Y2AgCd (No. 123), +2.4% biaxial strain in the (001) plane; MACE-MPA-0 (machine-learned potential); volume 25.9 Å³ per atom
CaN6 (No. 70), -1.2% biaxial strain in the (100) plane; r2SCAN; energy relative to the unstrained cell 1.462 meV/atom; mean in-plane stress, positive in tension -1.042 GPa